Y₂NiRh (space group Amm2)
functional: r2SCAN meta-GGA
imaginary part of the dielectric constant due to interband transitions at 0.5 eV: 36
imaginary part of the dielectric constant due to interband transitions at 0.75 eV: 16
imaginary part of the dielectric constant due to interband transitions at 1 eV: 26
imaginary part of the dielectric constant due to interband transitions at 1.25 eV: 31
imaginary part of the dielectric constant due to interband transitions at 1.5 eV: 29
imaginary part of the dielectric constant due to interband transitions at 2 eV: 25

Gd₃GaN (space group Pm3̄m)
functional: r2SCAN meta-GGA
imaginary part of the dielectric constant due to interband transitions at 0.5 eV: 2.7
imaginary part of the dielectric constant due to interband transitions at 0.75 eV: 10
imaginary part of the dielectric constant due to interband transitions at 1 eV: 14
imaginary part of the dielectric constant due to interband transitions at 1.25 eV: 17
imaginary part of the dielectric constant due to interband transitions at 1.5 eV: 18
imaginary part of the dielectric constant due to interband transitions at 2 eV: 22

Tb₃WB₇ (space group Cmcm)
functional: r2SCAN meta-GGA
imaginary part of the dielectric constant due to interband transitions at 3 eV: 11
imaginary part of the dielectric constant due to interband transitions at 5 eV: 9.5

YMnRh₂ (space group Fm3̄m)
functional: r2SCAN meta-GGA
imaginary part of the dielectric constant due to interband transitions at 0.5 eV: 23
imaginary part of the dielectric constant due to interband transitions at 0.75 eV: 38
imaginary part of the dielectric constant due to interband transitions at 1 eV: 34
imaginary part of the dielectric constant due to interband transitions at 1.25 eV: 28
imaginary part of the dielectric constant due to interband transitions at 1.5 eV: 30
imaginary part of the dielectric constant due to interband transitions at 2 eV: 18